When a surface Ni atom (bonded to 4 Si, and to C of the adsorbate; 0.3 Å above the adsorbate-free surface's top heavy atom) beside reacted Ni(CO)4 (split into C3NiO3 (on Ni and Si) and CO (on Ni)) on clean NiSi(010) (Pnma setting, b the shortest axis) (surface coverage 0.89 nm⁻²) is calculated with r²SCAN+rVV10 (remark: the thin slab distorts; the surface is metastable, as it has a lower form; other products may be lower), the length of the shortest nickel–silicon bond is 2.26 Å, the largest bond length d(Ni–Si) is 2.39 Å and the Ni–C(ads) bond length is 1.79 Å.